formula, space group, method, ΔHf [eV per atom]
LiY2AlO, P4/mmm, DFT (r2SCAN), -1.5